compound; case; method; remark; vertical emission energy if radiative (hole capture at charge 0) [eV]
m-hafnium(IV) oxide; H interstitial, μ_tot(q = +1) = 0 μB, μ_tot(q = 0) = 1 μB, q = 0 in a metastable atomic configuration; DD-r2SCAN; "one charge is never the lowest (negative U); the host also self-traps holes; such values missed their lab check"; 4.87